Computed values

| crystal | space group | theory | remark | magnetic moment [μB per atom] |
|---|---|---|---|---|
| ScHf5Nb2Mn11 | Pm | r2SCAN | the magnetic order is undecided | 0.1 |
| MgRu2O6 | P-31m | HSE06 | the magnetic order is undecided | 0.0 |
| CaLaMnC2 | Pnma | r2SCAN | the magnetic order is undecided | 0.0 |
| KSrTiOsO6 | F-43m | r2SCAN+U | - | 0.0 |
| Be2AlPN4 | P-4m2 | r2SCAN | - | 0.0 |
| SrSnNbN3 | P21/c | r2SCAN+rVV10 | - | 0.0 |
| RuIrO3 | P21/m | r2SCAN | the magnetic order is undecided | 0.1 |
| Ca2TiSe4 | Pbam | r2SCAN | - | 0.0 |